## Ge4MgSSe4 in R3m
SOGGA11 results
formation energy per atom: -0.39 eV/atom

## Zn3Ca2 in P-3m1
GGA-PBEsol results
formation energy per atom: -0.16 eV/atom

## Zn3Pd2NiRh3Al3 in Imm2
GGA-PBEsol results
formation energy per atom: -0.71 eV/atom

## TaTi2Si2 in P4/mbm
revTPSS results
formation energy per atom: -0.85 eV/atom

## BaAg2SiSe4 in I-42m
SevenNet-0 (machine-learned potential) results
formation energy per atom: -0.81 eV/atom

## PdZr2 in C2/m
MS-PBEl results
remark: doubtful: it includes the strain energy of another functional's geometry
formation energy per atom: -0.53 eV/atom

## ordered In0.25Ga0.75As in Pmm2
HSE results
remark: doubtful: it includes the strain energy of another functional's geometry
formation energy per atom: -0.43 eV/atom

## MgSbO3 in R-3
LDA results
remark: doubtful: it includes the strain energy of another functional's geometry
formation energy per atom: -2.20 eV/atom

## SrRhNi in Imma
AM05 results
remark: doubtful: it includes the strain energy of another functional's geometry
formation energy per atom: -0.08 eV/atom

## Pd5ZnV2 in I4/mmm
r²SCAN results
formation energy per atom: -0.30 eV/atom

## CuInSiS4 in I-4
r²SCAN results
formation energy per atom: -0.72 eV/atom

## MgHgZn3S5 in R3m
r2SCAN+D3(BJ) results
remark: doubtful: it includes the strain energy of another functional's geometry
formation energy per atom: -0.99 eV/atom

## NiPtMoW in Pmmm
HSE results
formation energy per atom: -0.04 eV/atom

## SrCu4Ag in R3m
MACE-MPA-0 (machine-learned potential) results
formation energy per atom: 0.03 eV/atom

## In4GaP4Bi in Imm2
PET-MAD-S 1.6 (machine-learned potential) results
formation energy per atom: -0.28 eV/atom

## AlPt2La2 in Immm
r²SCAN results
formation energy per atom: -1.12 eV/atom